Calculated properties

| compound | symmetry | functional | remark | polycrystalline shear modulus in the Voigt-Reuss-Hill approximation [GPa] | Young's modulus E in the Hill approximation [GPa] | elastic modulus C11 [GPa] | elastic modulus C12 [GPa] | elastic modulus C13 [GPa] | elastic modulus C33 [GPa] |
|---|---|---|---|---|---|---|---|---|---|
| tetragonal La4CuZn intermetallic | P4/mmm, no. 123 | PET-OMAD-S (machine-learned potential) | doubtful: it relaxed to a cell whose proportions differ from the given one's by over 8% | 11.53 | 31.08 | 49.80 | 40.37 | 23.75 | 39.99 |